Computed values

| Crystal | Symmetry | Case | Method | D(E) averaged from about 0.2 eV below to about 0.2 eV above EF [states/eV per atom] |
|---|---|---|---|---|
| Mo4Cr5 (110) surface | I4/mmm | 12.6 Å thick film | r2SCAN | 0.816 |